Simulation summary

According to r2SCAN on HSE06 geometries, an oxygen divacancy in m-ZrO$_2$ (net charge +1, electron spin 1/2, host O sites with 4 bonds to Zr averaging 2.21 Å and 3 averaging 2.09 Å, symmetry close to C1) has a N↑ − N↓ summed over all O atoms of 0.31 electrons and a N↑ − N↓ summed over all Zr atoms of 0.69 electrons.
According to TASK, a Si vacancy near the interface of SiO2 on Si(001) under 1.5% biaxial tension (7.6 Å from interface 1 into the Si, bonded to 4 Si atoms) (remark: one site in one model; one charge is only metastable; the same calculation in HSE06 missed its lab check) has an ε(+2/+1) − E$_{VBM}$, Si of -0.61 eV and an ε(+1/0) − E$_{VBM}$, Si of -0.11 eV.